Calculated properties

Task: estimate the HSE06 (partly with r2SCAN force constants) + T-matrix and Boltzmann transport result for an interstitial H atom (Hᵢ) in gallium nitride (GaN) (q = -1, defect density 1×10²⁰ cm⁻³, without phonon-carrier scattering) (remark: the same calculation in r2SCAN missed its lab check on dopants that give free carriers; the defect's scattering is probably a little low).
Answer: mean phonon-defect scattering rate (1 THz) 0.060 ns⁻¹, mean phonon-defect scattering rate (1.5 THz) 0.31 ns⁻¹, mean phonon-defect scattering rate (2 THz) 0.99 ns⁻¹, mean phonon-defect scattering rate (3 THz) 7.3 ns⁻¹, mean phonon-defect scattering rate (4 THz) 58 ns⁻¹ and mean phonon-defect scattering rate (6 THz) 32 ns⁻¹

Q: What does r2SCAN+rVV10//rev-vdW-DF2 give for RuAl6 [Cmcm] (remark: not checked against measurements; has imaginary modes)?
A: The harmonic free energy of formation at 200 °C is -0.331 eV/atom, the harmonic free energy of formation at 300 °C is -0.329 eV/atom and the harmonic free energy of formation at 400 °C is -0.328 eV/atom.

Task: estimate the HSE06 ΔSCF on r2SCAN geometries result for an O atom (of a hydroxyl; neighbours Zn at 1.98 Å (which has 5 O), Zn at 2.14 Å (5 O), In at 2.36 Å (6 O); H at 0.967 Å; 0.97 Å from the defect) at interstitial H (charge -1; as a hydroxyl; nearest metals Zn at 2.5 Å, Zn at 2.5 Å, Ga at 2.7 Å, In at 2.9 Å and Ga at 3.0 Å) in amorphous InGaZnO4 (remark: a learned potential made the glass; it may ionize in a larger cell; metals trap two of the electrons, and in HSE06 such forms are almost never as stable as charge +1; without the cell's charged background, about 0.2 eV higher per unit of positive charge).
Answer: core-level O 1s binding-energy shift (relative to its element's mean in the defect-free film) 1.05 eV

Task: estimate the HSE06 result for an O vacancy with added S near the interface of amorphous HfO2 on amorphous InGaZn4O7 (0.2 Å into the amorphous HfO2 from interface 1) (remark: one site in one model; includes a wider rearrangement of the stack; this method missed its lab check).
Answer: transition level above valence band of amorphous InGaZn4O7 (+4/0) 2.35 eV